First-principles data

| crystal | method | surface-clearing potential [eV] | average surface stress [N/m] | distance in μ from phase coexistence [eV] |
|---|---|---|---|---|
| Sn in Si(001) under +3% strain exposed to Br at Δμ_Br = 0 eV | LDA | -1.14 | 0.323 | 1.1 |